{"compound": "Ti2InS3", "space_group": "P-3m1", "system": "on the lattice of Zr2InS3", "method": "DFT (PBE)", "density of states N(E) averaged over approximately EF ± 0.2 eV [states/eV per atom]": 0.673}
{"compound": "GeIn2STe3", "system": "nanosheet", "method": "RPBE", "density of states N(E) averaged over approximately EF ± 0.2 eV [states/eV per atom]": 0.271}
{"compound": "Zn5SSe2Te2", "space_group": "Imm2", "system": "-1.6% uniaxial strain along [100]", "method": "DFT (PBEsol)", "harmonic average of the effective mass of holes over crystal directions [m0]": 0.212, "energy difference ΔE with respect to the unstrained lattice [meV/atom]": 1.595, "σ (uniaxial, tension positive) [GPa]": -1.250}
{"compound": "NiHgO2", "space_group": "P21/c", "method": "DFT (PBEsol)", "ρ_calc [g cm⁻³]": 9.544, "mean distance to the closest neighbouring atom [Å]": 1.909, "lattice parameter along the a axis [Å]": 5.105, "cell length b [Å]": 4.026, "lattice parameter c [Å]": 5.162, "angle β between the conventional lattice vectors a and c [degrees]": 107.2}
{"compound": "Sr2Ti2Sb2OF2", "space_group": "I4/mmm", "system": "+0.5% biaxial strain in the (001) plane", "method": "RPBE", "theoretical Eg [eV]": 0.0}
{"compound": "Cs4PF", "space_group": "Pmn21", "system": "+4.5% biaxial strain in the (001) plane, other dimensions held", "method": "DFT (PBEsol)", "density of states N(E) averaged over approximately EF ± 0.4 eV [states/eV per atom]": 0.333, "energy difference ΔE with respect to the unstrained lattice [meV/atom]": 14.74, "⟨σ∥⟩ (tension positive) [GPa]": 1.131}
{"compound": "AsSbSTe2", "system": "sheet, -2% biaxial strain in its plane", "method": "DFT (PBE)", "electron affinity (EA) [eV]": 3.8}
{"compound": "MoSSe", "space_group": "P-6m2", "system": "at 2 GPa", "method": "PBE+D3(BJ)", "lattice parameter along the a axis [Å]": 3.189, "lattice parameter c [Å]": 12.12, "ρ_calc [g cm⁻³]": 6.438, "mean distance to the closest neighbouring atom [Å]": 2.456, "min. S–1NN distance [Å]": 2.406, "longest S–neighbour distance in the first coordination sphere [Å]": 2.406}
{"compound": "Ti4Ru5Ni", "space_group": "P4/mmm", "method": "DFT (PBEsol)", "density of states N(E) averaged over approximately EF ± 0.2 eV [states/eV per atom]": 0.782, "spin polarization near EF [%]": -12.63, "largest local magnetic moment (spin contribution) [μ_B]": 0.602}
{"compound": "cubic rhenium trioxide", "expt.": "formation enthalpy -610.86 kJ/mol (298 K)", "method": "DFT (r2SCAN)", "ΔHf [eV per atom]": -1.7}
{"compound": "GaAl", "space_group": "R-3m", "system": "+1.5% shear strain between [1-100] and [0001]", "method": "DFT (PBE)", "density of states N(E) averaged over approximately EF ± 0.2 eV [states/eV per atom]": 0.409, "average vF [10⁵ m/s]": 14.17, "energy difference ΔE with respect to the unstrained lattice [meV/atom]": 0.182, "shear stress component [GPa]": 0.170}
{"compound": "CoCuAl2", "space_group": "Fm-3m", "method": "PET-OMat-S (machine-learned potential)", "incompressibility [GPa]": 145}
{"compound": "Be12Fe", "space_group": "I4/mmm", "method": "DFT-LDA", "density of states N(E) averaged over approximately EF ± 0.4 eV [states/eV per atom]": 0.216}
{"compound": "Al6P4SbAs", "space_group": "Cm", "method": "PET-OMAD-S+D3(BJ) (machine-learned potential)", "cell volume per atom [Å3/atom]": 21}
{"compound": "GeScSb3Te7", "space_group": "P3m1", "method": "DFT (PBEsol)", "harmonic average of the effective mass of holes over crystal directions [m0]": 0.133}
{"compound": "InBN2", "space_group": "R32", "system": "at 12 GPa", "method": "DFT-LDA", "density of states N(E) averaged over approximately EF ± 0.4 eV [states/eV per atom]": 0.117}